Computed values

At the scalar-relativistic PBE0 level, an isolated Be⁰–Ta⁰ atom pair (lowest electronic state found, classical scattering, repulsive part of the potential, vs. center-of-mass energy) (remark: not checked against measurements) shows a diffusion cross section at 100 eV of 2.35 Å², a diffusion cross section at 300 eV of 1.32 Å², a diffusion cross section at 1000 eV of 0.616 Å² and a diffusion cross section at 3000 eV of 0.271 Å². At the transition-state theory on r2SCAN+rVV10 level, the reaction [C4H9S]* + Ru(C6H6)(chd) → [C4H9S]Ru(C6H6)* + chd (Ru(C6H6)(chd) = (benzene)(1,3-cyclohexadiene)ruthenium) at a full inhibitor layer of butanethiol (bound by BuSH → C4H9S* + ½ H2; 5.7 per nm²) on bare (0001) face of ruthenium (surface cell area 1.57 nm², p = 10 Pa) (remark: not checked against measurements; from a constrained structure, not a true saddle; the final products' energy is unknown; with estimated vibrations) shows a log₁₀ of the net reaction rate per surface site (s⁻¹) at 150 °C, side reactions ignored of -76.4, a log₁₀ of the net reaction rate per surface site (s⁻¹) at 250 °C, side reactions ignored of -62.1 and a log₁₀ of the net reaction rate per surface site (s⁻¹) at 350 °C, side reactions ignored of -52.3. According to DFT (PBEsol), Ti-doped m-ZrO2 (P21/c), 18.8 cat% Ti (cell and ions relaxed to zero stress, single Zr26Ti6O64 SQS cell) (remark: not checked against measurements) has a relative energy (polar Pca2_1 phase = 0) of -65.2 meV per formula unit. At the PBEsol on rescaled r2SCAN geometries level, a free-standing (0001) nanofilm (thickness 3.98 nm) of Mo1 P1 [P-6m2] (25 atomic layers, Mo-terminated on both sides, T = 300 K, transport along [11-20]) (remark: not checked against measurements) shows a ballistic conductance per unit width at E − E_F = -0.2 eV of 30.3 G₀/nm, a ballistic conductance per unit width at E − E_F = -0.1 eV of 31.4 G₀/nm, a ballistic conductance per unit width at E − E_F = +0.1 eV of 29.6 G₀/nm and a ballistic conductance per unit width at E − E_F = +0.2 eV of 28.6 G₀/nm. At the PBE0-D3(BJ)//ωB97X-D3(BJ) level, the gas-phase dissociation SI2 → SI + I (remark: not checked against measurements) shows a bond dissociation energy D_0 of 1.61 eV. According to r2SCAN+rVV10, an O vacancy near the interface of orthorhombic Hf0.5Zr0.5O2(100) on amorphous Al2O3 (0.7 Å into the amorphous Al2O3 from interface 1, total charge 0, reaction: the O vacancy + H2 → 2 H on its cations) (remark: one path at one site in one model; may include a change elsewhere in the stack; not checked against measurements) has an E_FS − E(site⁰) − E(H2, gas) of -1.39 eV. According to r2SCAN + Landauer transport, the fcc Cu Σ7(321)[-111] symmetric tilt GB with C solute (interstitial solute, N/A = 1.05 nm⁻²) (remark: this method missed its lab check on pure metals' clean boundaries; may not be converged) has an excess specific resistance relative to the clean boundary of 0.116 fΩ m², a specific resistance (resistance × area) of 0.272 fΩ m², a mean electron reflectance of 23.8 % and a Landauer conductance per unit area of 0.8729 ×10¹⁵ S/m². According to B2GP-PLYP-D3(BJ)//ωB97X-D3(BJ), the gas-phase dissociative ionization e⁻ + ClO3 → ClO2⁺ + O + 2 e⁻ (remark: not checked against measurements) has a thermodynamic threshold energy at 0 K of 11.83 eV.